Computed values

r2SCAN+rVV10 predicts that the band of the symmetric C-H stretch of CH3 bonded to three Mo (one mode per cell) at the reacting site before the step Me* + H* → CH4 (earlier: CH4 dissociates at a bond to H) on clean Mo(110) surface (lateral cell size 1.1 nm²) (remark: not checked against measurements) has an infrared band strength per cell for out-of-plane polarisation of 0.1 km/mol. rev-vdW-DF2 predicts that the band of the scissor of PH2 bonded to Ge (one mode per cell) at the reacting site after the step PH3(g) → PH2* + H* (at the two atoms of one dimer (bare Ge and bare Ge)) on clean Ge(001)-2×1 (2.6 nm² cell) (remark: not checked against measurements; the product may have lower forms) has an infrared band strength per cell for out-of-plane polarisation of 1.0 km/mol. r2SCAN+rVV10 gives the band of the bend of OH bonded to Si (mixed with the Si-O stretch of OH bonded to Si; motion of the slab's own bonds; the lower in wavenumber of 2 such; one mode per cell) at the reacting site before the step O-SiMe3* + [AlMe2(OiPr)]2 → O-Al2Me3(OiPr)2* + SiMe4 (earlier: SiMe3(NMe2) binds at O-H and loses NMe2 as HNMe2) on SiO₂(101) (α-cristobalite, 4.9 single silanols/nm²) (lateral cell size 1.6 nm²) (remark: not checked against measurements) an infrared band strength per cell for out-of-plane polarisation of 0.0 km/mol. r2SCAN+rVV10 predicts that the band of the Al-O stretch of O bonded to Al and two Zn (one mode per cell) at the reacting site after the step O-AlCl2* + H2O → O-AlCl(OH)* + HCl (earlier: AlCl3 monomer binds at O-H and loses Cl as HCl) on OH-terminated amorphous InGaZnO₄ (6.9 OH nm⁻²) (lateral cell size 1.2 nm²) (remark: not checked against measurements; one small patch, and a learned potential made the glass; noisy force constants; the product may have lower forms) has an infrared band strength per cell for out-of-plane polarisation of 130 km/mol. r2SCAN+rVV10 predicts that the band of the C-H stretch of CH3 bonded to N (the lower in wavenumber of 2 such; 2 modes per cell) at the reacting site before the step SiMe3* → SiMe2* + Me* (earlier: SiMe3(NMe2) dissociates at its bond to NMe2) on clean Ir(111) surface (lateral cell size 1.0 nm²) (remark: not checked against measurements) has an infrared band strength per cell for out-of-plane polarisation of 2.9 km/mol. r2SCAN+rVV10 gives the band of the symmetric N-C stretch of CH3 bonded to N (one mode per cell) at the reacting site after the step N-Hf(NH2)(NMe2)2* + NH3 → N-Hf(NH2)2(NMe2)* + HNMe2 (earlier: Hf(NMe2)4 binds at N-H and loses NMe2 as HNMe2, then NH3 replaces the grafted group's NMe2 with NH2, releasing HNMe2) on β-Si₃N₄(0001) with 6.0 NH₂/nm² and 6.0 NH/nm² (lateral cell size 1.5 nm²) (remark: not checked against measurements; the product may have lower forms) an infrared band strength per cell for out-of-plane polarisation of 0.9 km/mol. GGA-PBEsol predicts that the band of the bend of OH bonded to two Al (the highest in wavenumber of 4 such; one mode per cell) at the reacting site after the step O-H* + Si(nPr)Cl3 → O-Si(nPr)Cl2* + HCl on OH-terminated α-Al₂O₃(0001) with 15.3 bridging OH nm⁻² (lateral cell size 1.4 nm²) (remark: not checked against measurements; the product may have lower forms) has an infrared band strength per cell for out-of-plane polarisation of 2.4 km/mol. GGA-PBEsol gives the band of the symmetric Pt-C stretch of CH3 bonded to Pt (one mode per cell) at the reacting site after the step Pt(MeCp)Me3 → C9H15Pt* + H* (Pt(MeCp)Me3 dissociates at a C-H bond of the ring's methyl) on Ru(0001) surface with a (2×2) overlayer of O in hcp hollows at 0.25 ML coverage (lateral cell size 1.0 nm²) (remark: not checked against measurements; the product may have lower forms) an infrared band strength per cell for out-of-plane polarisation of 17 km/mol.